Computed values

We ran r2SCAN meta-GGA on AuBa2As (Fm-3m) and found that its V/N is 31.8 Å3/atom.
When Y2Fe14Co3 (R-3m) is calculated with r2SCAN meta-GGA, the V/N is 13.6 Å3/atom.